With r²SCAN+rVV10, we obtain for the band of the bend of OH bonded to Hf and Si (mixed with the Si-O stretch of O bonded to Hf and Si; 2 modes per cell) at the reacting site after the step O-HfBr3* + NH3 → O-HfBr2(NH2)* + HBr (earlier: HfBr4 binds at O-H and loses Br as HBr) on α-cristobalite SiO$_2$(101) slab bearing 4.9 single silanols (≡Si-OH) per square nanometer of surface (in-plane cell area of 1.6 nm²) (remark: the product may have lower forms) a proportion of the band due to the named motion of 43 %.